substrate-free HfO2 film 6 cation layers thick, cut parallel to the (001) plane of the non-polar Pbcn crystal, H2O adsorbed on both surfaces at 2 per 28 Å² each, indexed to lattice parameters 4.9, 5.7 and 5.2 Å by PBEsol on r2SCAN+rVV10 geometries (remark: not checked against measurements; sensitive to the arrangement of H) => magnitude of the vacuum potential step across the slab 0.00 eV
a free-standing (111) film of 5 cation layers cut from monoclinic (P21/c) Hf0.5Zr0.5O2, Hf and Zr in alternate planes, with 4 HF taken up on each face per 49 Å² cell by r2SCAN+rVV10 (remark: not checked against measurements; sensitive to the arrangement of H) => magnitude of the vacuum potential step across the slab 0.05 eV, Δ(E_vac − E_VBM) relative to the bare film (bulk VBM, mean of the two faces) 0.26 eV
unsupported 8-cation-layer ZrO2 (-101) slab cleaved from the monoclinic P21/c phase, NH-for-O exchange at a coverage of 3 per 35 Å² on each surface by LDA on r2SCAN+rVV10 geometries (remark: not checked against measurements; sensitive to the arrangement of H) => magnitude of the vacuum potential step across the slab 0.00 eV